Crystal, System, Functional, N↑ − N↓ summed over all C atoms [electrons], N↑ − N↓ summed over all O atoms [electrons]
diamond (C), "substitutional O impurity, Q = -1, S = 1/2, point group ~Cs", DD-PBE0 on HSE06 geometries, 0.90, 0.10